Calculated properties

| formula | space group | system | method | remark | result |
|---|---|---|---|---|---|
| C₂H₆Mg | No. 14 | - | rVV10 | - | E_form -0.16 eV/atom |
| HgBr₂ | No. 36 | at 4.5 GPa | rev-vdW-DF2 | without LO-TO splitting | highest Γ-point phonon frequency 167 cm⁻¹ |
| La3Ru2Ge3 | C2/m | +2% biaxial strain in the (010) plane, other dimensions held | HSE06 | - | N(E) within ~0.2 eV of E_F 0.294 states/eV per atom; strain energy 8.252 meV atom⁻¹; average in-plane normal stress (+ tensile, − compressive) 2.712 GPa |
| Fe₅Co₂Ni₅ | No. 12 | +3.38% shear strain between [010] and [001] | HSE06 | - | N(E) within ~0.4 eV of E_F 0.302 states/eV per atom; spin polarisation near the Fermi level -32.89 %; highest spin magnetic moment among all atomic sites 3.323 Bohr magnetons |